Simulation summary

| Crystal | System | Functional | Remark | d_C-H [Å] | r(C-C) [Å] |
|---|---|---|---|---|---|
| amorphous SiO2 surface at a coverage of 4.1 Si-CH3 groups per nm² | C atom (in a molecule with no bond to the surface; bonded to 3 H and C; 1.5 Å above the adsorbate-free surface's top heavy atom) of intact adsorbed (3-aminopropyl)triethoxysilane, at a coverage of 0.69/nm² | r2SCAN+rVV10 | one small patch, and a learned potential made the glass | 1.09 | 1.51 |